Compound; System; Method; Remark; Result
the gas-phase dissociative electron attachment e⁻ + RhO → Rh⁻ + O; -; PBE0-D3(BJ)//ωB97X-D3(BJ); "not checked against measurements; an atom's spin-orbit lowering may be too small"; Eth (thermochemical, 0 K) 3.05 eV
hydroxylated monoclinic HfO2(-111) surface (2.3 terminal OH/nm², 2.3 bridging OH/nm²); "Br atom (bonded to Hf, and to Hf of the surface; one of 3 alike) of intact adsorbed HfBr4, coverage 0.76 per nm²"; PBEsol ΔSCF on r²SCAN+rVV10 geometries; "not checked against measurements; at best metastable, as a reacted form is lower; a bond of the surface opens"; Br 3d5/2 binding energy shift relative to Br bonded to Hf in gas-phase HfBr4 -2.21 eV
reaction CH3* → CH2* + H* on Al-terminated RuAl(100) precovered with 5.6 CH3 per nm²; 1.07 nm² cell; optB88-vdW//rev-vdW-DF2; "not checked against measurements; the layer rearranges into a higher form than its reference, and a lower one may exist"; reaction energy E_rxn, non-interacting separate adsorbates 0.73 eV
amorphous SiO2 with 4.1 OH per nm²; "surface O atom (bonded to Si, and to Si of the adsorbate; 0.3 Å below the adsorbate-free surface's top heavy atom; one of 2 alike) beside the adsorbed product of the step O-H* + O-SiCl3* → (O)2SiCl2* + HCl (earlier: SiCl4 binds at O-H and loses Cl as HCl), coverage 0.69 per nm²"; r²SCAN ΔSCF on r²SCAN+rVV10 geometries; "its lab check passed, but had no case like this; one small patch, and a learned potential made the glass; the surface is metastable, as it has a lower form; the product may have lower forms"; "EB(O 1s) (adsorbate-free surface E_vac = 0, calibrated to one experimental line) 538.55 eV; EB(O 1s) − EB(substrate O 1s) 0.34 eV; initial-state contribution to the O 1s core-level shift relative to the substrate peak 0.25 eV; final-state contribution to the O 1s core-level shift relative to the substrate peak 0.09 eV"